[r2SCAN] TaNb (P21/m): plasma frequency = 7.36 eV, rms Fermi velocity = 5.36 ×10⁵ m/s, resistivity times mean free path = 5.23 ×10⁻¹⁶ Ω m², lowest plasma frequency = 6.72 eV, highest plasma frequency = 8.13 eV, resistivity times mean free path along best axis = 4.35 ×10⁻¹⁶ Ω m²
[r2SCAN] C15 CaPt2 (Fd-3m) (remark: metallic, and in good metals electrons carry most of the heat): electronic thermal conductivity by Wiedemann Franz at 300 K = 30 W/(m K), bulk over shear modulus = 2.31, longitudinal sound speed = 4.28 km/s, transverse sound speed = 2.25 km/s, mean sound speed = 2.51 km/s, Debye temperature = 282 K, minimum lattice thermal conductivity = 0.69 W/(m K)